Simulation summary

## Ra3V2S8 [R-3m, #166]
r2SCAN+rVV10 results
mean atoms-in-molecules (AIM) basin volume for Ra: 30.2 Å3
mean atoms-in-molecules (AIM) basin volume for V: 9.5 Å3
mean atoms-in-molecules (AIM) basin volume for S: 30.3 Å3

## CuZnPtO4 [Imma, #74]
r2SCAN+U results
distance between the nearest copper and oxygen atoms: 1.98 Å
distance between the nearest zinc and oxygen atoms: 1.98 Å
distance between the nearest platinum and oxygen atoms: 2.02 Å